Computed values

When HF adsorbed on Si-terminated TaSi2(10-12) precovered with 15.7 F per nm² (1.53 nm² cell) is calculated with rev-vdW-DF2 (remark: this method missed its lab check on clean surfaces; the surface itself rearranges; the layer rearranges into a lower form than its reference; the layer has a lower arrangement that the search missed; the search may have missed a lower arrangement of the layer; may include a further rebuilding of the surface), the energy of adsorption (negative = exothermic) is -0.25 eV and the adsorption energy relative to that on the clean surface (positive = destabilized) is -0.03 eV. When HCl adsorbed on Si-terminated NbSi2(10-12) precovered with 9.1 Cl per nm² (1.53 nm² cell) is calculated with r²SCAN+rVV10//rev-vdW-DF2 (remark: the same calculation in rev-vdW-DF2 missed its lab check on clean surfaces; the surface itself rearranges; the layer rearranges into a lower form than its reference; the search may have missed a lower arrangement of the layer; may include a further rebuilding of the surface), the energy of adsorption (negative = exothermic) is -0.18 eV and the adsorption energy relative to that on the clean surface (positive = destabilized) is 0.05 eV. When N2H4 adsorbed on Rh(211) with an Cl precoverage of 5.6 nm⁻² (supercell area of 1.07 nm²) is calculated with rev-vdW-DF2 (remark: this method missed its lab check on clean surfaces), the energy of adsorption (negative = exothermic) is -1.85 eV and the adsorption energy relative to that on the clean surface (positive = destabilized) is -0.07 eV. When H2O2 adsorbed on α-cristobalite SiO2(101) with 4.9 F per nm² (coverage 0.61 per nm², intact) is calculated with r²SCAN+rVV10 (remark: not checked against measurements), the adsorption energy, defined as E(adsorbate/surface) − E(surface) − E(free adsorbate) is -0.42 eV. When Ti(OiPr)4 adsorbed on bare Al(111) (coverage 0.69 per nm², intact) is calculated with rev-vdW-DF2 (remark: the same calculation in r2SCAN+rVV10 missed its lab check), the adsorption energy, defined as E(adsorbate/surface) − E(surface) − E(free adsorbate) is -1.76 eV. We ran rev-vdW-DF2//r²SCAN+rVV10 on ZnEt2 adsorbed on β-Si3N4(0001) with 6.0 Cl and 6.0 NH per nm² (coverage 0.67 per nm², intact) (remark: not checked against measurements; at best metastable, as a reacted form is lower in r2SCAN+rVV10) and found that its adsorption energy, defined as E(adsorbate/surface) − E(surface) − E(free adsorbate) is -0.36 eV. We ran RPBE//rev-vdW-DF2 on Al(CH3CH(CH2)CH3)3 adsorbed on Al-terminated RuAl(100) precovered with 1.9 (EtCp) per nm² (1.61 nm² cell) (remark: the same calculation in rev-vdW-DF2 missed its lab check on clean surfaces; the layer rearranges into a lower form than its reference) and found that its energy of adsorption (negative = exothermic) is 0.67 eV. When SiH2Cl2 adsorbed on Si-terminated MnP-type RhSi(011) (axes b < a < c) precovered with 12.6 Si per nm² (1.58 nm² cell) is calculated with rev-vdW-DF2 (remark: this method missed its lab check on clean surfaces; the search may have missed a lower arrangement of the layer), the energy of adsorption (negative = exothermic) is -0.42 eV. We ran RPBE-D3//r²SCAN+rVV10 on O2 adsorbed on the bare a-Al2O3 surface (a = amorphous) (coverage 0.90 × 10¹⁴ cm⁻², molecular state) (remark: not checked against measurements; one small patch, and a learned potential made the glass) and found that its adsorption energy, defined as E(adsorbate/surface) − E(surface) − E(free adsorbate) is -0.15 eV. When Ti(N(CH3)2)2Cl2 adsorbed at the Si/Ti-terminated (0001) facet of Ti5Si3 is calculated with RPBE//rev-vdW-DF2 (remark: the same calculation in rev-vdW-DF2 missed its lab check), the energy of adsorption (negative = exothermic) is -1.18 eV and the ΔEf (vs. Ti(s), CH4(g), NH3(g), HCl(g), H2(g)) is -0.14 eV. We ran RPBE//rev-vdW-DF2 on SiHCl3 on Si-terminated tetragonal MoSi2(112) in the presence of preadsorbed molybdenum (19.4 × 10¹⁴ atoms/cm²) (supercell area of 1.24 nm²) (remark: the same calculation in rev-vdW-DF2 missed its lab check on clean surfaces; an adsorbed state may be short-lived; it may split as it lands) and found that its energy of adsorption (negative = exothermic) is -0.20 eV. When GaMe3 adsorbed on amorphous Ta2O5 with 4.7 OH per nm² (coverage 0.79 per nm², intact) is calculated with r²SCAN+rVV10 (remark: not checked against measurements; one small patch, and a learned potential made the glass; the surface is metastable, as it has a lower form), the adsorption energy, defined as E(adsorbate/surface) − E(surface) − E(free adsorbate) is -1.20 eV. We ran r²SCAN+rVV10//rev-vdW-DF2 on Ni(CO)4 adsorbed on Si-terminated NiSi2(111) precovered with 5.2 I per nm² (supercell area of 1.15 nm²) (remark: the same calculation in rev-vdW-DF2 missed its lab check on clean surfaces) and found that its energy of adsorption (negative = exothermic) is -0.43 eV and its adsorption energy relative to that on the clean surface (positive = destabilized) is 0.00 eV. We ran ωB97M-V//r²SCAN+rVV10 on the Si2Cl6 + bare wurtzite ZnO(10-10) system (coverage 0.75 × 10¹⁴ cm⁻², molecular state) (remark: not checked against measurements; at best metastable, as a reacted form is lower in r2SCAN+rVV10) and found that its adsorption energy, defined as E(adsorbate/surface) − E(surface) − E(free adsorbate) is -2.41 eV. We ran r²SCAN+rVV10 on SiH2(NHtBu)2 adsorbed on bare Si0.5Ge0.5(100), with buckled dimers (p(2×2)) (coverage 0.41 per nm², intact) (remark: this method missed its lab check; one random arrangement of the alloy; at best metastable, as a reacted form is lower in r2SCAN+rVV10) and found that its adsorption energy, defined as E(adsorbate/surface) − E(surface) − E(free adsorbate) is -1.60 eV. When CH3 adsorbed on Mo(321) with an I precoverage of 6.3 nm⁻² (supercell area of 1.11 nm²) is calculated with rev-vdW-DF2 (remark: this method missed its lab check on clean surfaces), the energy of adsorption (negative = exothermic) is -2.13 eV and the adsorption energy relative to that on the clean surface (positive = destabilized) is 0.68 eV. When SiMe3(NHSiMe3) adsorbed on fluorinated bixbyite Y2O3(111), with 3.1 bridging F per nm² (coverage 0.52 × 10¹⁴ cm⁻², molecular state) is calculated with ωB97M-V//r²SCAN+rVV10 (remark: not checked against measurements), the adsorption energy, defined as E(adsorbate/surface) − E(surface) − E(free adsorbate) is -1.25 eV. We ran r²SCAN+rVV10//rev-vdW-DF2 on Ni(iPr-dad)2 adsorbed on Al/Ni-terminated NiAl(110) precovered with 7.3 CH3 per nm² (1.64 nm² cell, iPr-dad: 1,4-diisopropyl-1,4-diazabutadiene) (remark: the same calculation in rev-vdW-DF2 missed its lab check on clean surfaces) and found that its energy of adsorption (negative = exothermic) is -0.79 eV and its adsorption energy relative to that on the clean surface (positive = destabilized) is 0.43 eV. We ran RPBE//rev-vdW-DF2 on atomic F adsorbed on Al-terminated Al3Ta(110) precovered with 8.6 C per nm² (1.4 nm² cell) (remark: the same calculation in rev-vdW-DF2 missed its lab check on clean surfaces; the surface itself rearranges; the layer rearranges into a lower form than its reference; an adsorbed state may be short-lived; the layer has a lower arrangement that the search missed; may include a further rebuilding of the surface) and found that its energy of adsorption (negative = exothermic) is -6.12 eV. We ran RPBE//rev-vdW-DF2 on SiCl4 on Si-terminated C54 TiSi2(111) with 5.9 preadsorbed I atoms per nm² (supercell area of 1.36 nm²) (remark: the same calculation in rev-vdW-DF2 missed its lab check on clean surfaces; the layer has a lower arrangement that the search missed) and found that its energy of adsorption (negative = exothermic) is 0.45 eV and its adsorption energy relative to that on the clean surface (positive = destabilized) is 0.24 eV. We ran RPBE-D3//r²SCAN+rVV10 on adsorbed NH2 on clean GaP(110) (coverage 0.80 × 10¹⁴ cm⁻², molecular state) (remark: the same calculation in r2SCAN+rVV10 missed its lab check) and found that its adsorption energy, defined as E(adsorbate/surface) − E(surface) − E(free adsorbate) is -1.60 eV. When EtOH adsorbed on GaN(10-10), with one F on each top Ga and one H on each top N (coverage 1.01 × 10¹⁴ cm⁻², molecular state) is calculated with RPBE-D3//r²SCAN+rVV10 (remark: not checked against measurements), the adsorption energy, defined as E(adsorbate/surface) − E(surface) − E(free adsorbate) is -0.79 eV. When WO2F2 on Si-terminated tetragonal WSi2(112) in the presence of preadsorbed oxygen (4.8 × 10¹⁴ atoms/cm²) (supercell area of 1.24 nm²) is calculated with optB88-vdW//rev-vdW-DF2 (remark: the same calculation in rev-vdW-DF2 missed its lab check on clean surfaces; the surface itself rearranges), the energy of adsorption (negative = exothermic) is -3.42 eV and the adsorption energy relative to that on the clean surface (positive = destabilized) is -0.36 eV. When Ir(hfac)(CO)2 adsorbed on Ir(111) precovered with 23.0 B per nm² (1.61 nm² cell, hfac: hexafluoroacetylacetonate) is calculated with r²SCAN+rVV10//rev-vdW-DF2 (remark: the same calculation in rev-vdW-DF2 missed its lab check on clean surfaces; the surface itself rearranges; the layer rearranges into a higher form than its reference, and a lower one may exist; the layer has a lower arrangement that the search missed; the search may have missed a lower arrangement of the layer), the energy of adsorption (negative = exothermic) is -4.19 eV and the adsorption energy relative to that on the clean surface (positive = destabilized) is -0.57 eV. When ScCp2Cl adsorbed on Al/Sc-terminated Al3Sc(111) precovered with 10.3 H per nm² (supercell area of 2.03 nm²) is calculated with optB88-vdW//rev-vdW-DF2 (remark: the same calculation in rev-vdW-DF2 missed its lab check on clean surfaces), the energy of adsorption (negative = exothermic) is -1.36 eV and the adsorption energy relative to that on the clean surface (positive = destabilized) is 0.15 eV. When AlH(CH3)2 adsorbed on Al-terminated γ-TiAl(110) precovered with 8.8 Cl per nm² (supercell area of 1.37 nm²) is calculated with rev-vdW-DF2 (remark: this method missed its lab check on clean surfaces; the surface itself rearranges; the layer rearranges into a lower form than its reference; it may split as it lands; the layer has a lower arrangement that the search missed; the search may have missed a lower arrangement of the layer; may include a further rebuilding of the surface; the layer is metastable), the energy of adsorption (negative = exothermic) is -1.48 eV. We ran RPBE//rev-vdW-DF2 on Co(CO)3(NO) adsorbed on Al/Co-terminated CoAl(110) precovered with 4.4 H per nm² (0.91 nm² cell) (remark: the same calculation in rev-vdW-DF2 missed its lab check on clean surfaces) and found that its energy of adsorption (negative = exothermic) is -1.11 eV. When Zn(C2H5)2 adsorbed on the (0001) surface of ruthenium precovered with 1.3 hfac per nm² (1.59 nm² cell, hfac: hexafluoroacetylacetonate) is calculated with optB88-vdW//rev-vdW-DF2 (remark: the same calculation in rev-vdW-DF2 missed its lab check on clean surfaces; an adsorbed state may be short-lived; it may split as it lands), the energy of adsorption (negative = exothermic) is -0.69 eV. We ran ωB97M-V//r²SCAN+rVV10 on AlEt3 adsorbed on bare MgO(100) (coverage 0.71 × 10¹⁴ cm⁻², molecular state) (remark: not checked against measurements; counts from the monomer, though the vapour can be largely dimers) and found that its adsorption energy, defined as E(adsorbate/surface) − E(surface) − E(free adsorbate) is -2.11 eV. When SiH2(NEt2)2 adsorbed on hydroxylated bixbyite In2O3(111), with 3.4 bridging OH per nm² (coverage 0.56 × 10¹⁴ cm⁻², molecular state) is calculated with HSE06-D3//r²SCAN+rVV10 (remark: not checked against measurements; at best metastable, as a reacted form is lower in r2SCAN+rVV10; a bond of the surface opens), the adsorption energy, defined as E(adsorbate/surface) − E(surface) − E(free adsorbate) is -1.81 eV. We ran HSE06-D3//r²SCAN+rVV10 on COS adsorbed on the clean m-ZrO2(-111) surface (coverage 0.75 × 10¹⁴ cm⁻², molecular state) (remark: not checked against measurements) and found that its adsorption energy, defined as E(adsorbate/surface) − E(surface) − E(free adsorbate) is -1.58 eV. When Mo(CO)6 adsorbed on bare In0.5Ga0.5As(110) (coverage 0.69 per nm², intact) is calculated with rev-vdW-DF2//r²SCAN+rVV10 (remark: the same calculation in r2SCAN+rVV10 missed its lab check; the alloy is an ordered stand-in), the adsorption energy, defined as E(adsorbate/surface) − E(surface) − E(free adsorbate) is -0.41 eV.